Simulation summary

W(110) (clean surface), reaction Hf(OtBu)4 → C16H35HfO4* + H* (by C-H scission; Hf(OtBu)4 = tetrakis(tert-butoxo)hafnium) at a full inhibitor layer of butanethiol (bound by BuSH → C4H9* + S* + ½ H2; 2.7 per nm²), 1.48 nm² surface unit cell, gas-phase pressure of 10 Pa by transition-state theory on optB88-vdW//r2SCAN+rVV10 (remark: not checked against measurements; an unconfirmed saddle; assumes that the H is carried off; the inhibitors move aside, over an unknown barrier; with estimated vibrations) → log10 of net reaction events per site per second at 150 °C, disregarding competing reactions -10.5, log10 of net reaction events per site per second at 250 °C, disregarding competing reactions -9.9, log10 of net reaction events per site per second at 350 °C, disregarding competing reactions -9.5
amorphous SiO2 with 4.1 OH per nm², reaction [C2H3O2]* + WCl5 → Cl* + [C2H3O2]WCl4 at a full inhibitor layer of acetic acid (bound by AcOH + OH* → C2H3O2* + H2O; 3.4 per nm²), less one molecule per cell,, 1.45 nm² cell, gas at 10 Pa by transition-state theory on optB88-vdW//r2SCAN+rVV10 (remark: not checked against measurements; an unconfirmed saddle; one patch of a glass that a learned potential made; the slab has a lower form; with estimated vibrations) → log10 of net reaction events per site per second at 250 °C, disregarding competing reactions -4.3, log10 of net reaction events per site per second at 400 °C, disregarding competing reactions -3.5, log10 of net reaction events per site per second at 550 °C, disregarding competing reactions -3.0
Ru(0001) (clean surface), reaction RuO4 → RuO3* + O* at a full inhibitor layer of CF3COOH (bound by CF3COOH → C2O2F3* + ½ H2; 6.3 per nm²), 1.57 nm² surface unit cell, gas-phase pressure of 10 Pa by transition-state theory on rev-vdW-DF2//r2SCAN+rVV10 (remark: not checked against measurements; from a constrained structure, not a true saddle; the inhibitors move aside, over an unknown barrier; the rate leaves out the wait in a deeper state, so may be far too fast; the top may be a constrained point on the way into the layer; with estimated vibrations) → log10 of net reaction events per site per second at 150 °C, disregarding competing reactions -35.9, log10 of net reaction events per site per second at 250 °C, disregarding competing reactions -28.9, log10 of net reaction events per site per second at 350 °C, disregarding competing reactions -24.2
amorphous Si3N4 surface with 4.3 NH2 nm⁻² and 4.3 NH nm⁻², reaction Mo(cht)(CO)3 → Mo(cht)(CO)2* + CO (Mo(cht)(CO)3 = tricarbonyl(cycloheptatriene)molybdenum) at a full inhibitor layer of acetylacetone (enol) (bound by Hacac + NH2* → C5H7O2* + NH3; 3.4 per nm²), 1.16 nm² surface unit cell, gas-phase pressure of 10 Pa by transition-state theory on r2SCAN+rVV10 (remark: not checked against measurements; from a constrained structure, not a true saddle; its edge-sharing tetrahedra may be unusually reactive; one patch of a glass that a learned potential made; the final products' energy is unknown; the slab has a lower form; with estimated vibrations) → log10 of net reaction events per site per second at 150 °C, disregarding competing reactions -69.5, log10 of net reaction events per site per second at 250 °C, disregarding competing reactions -56.5, log10 of net reaction events per site per second at 350 °C, disregarding competing reactions -47.7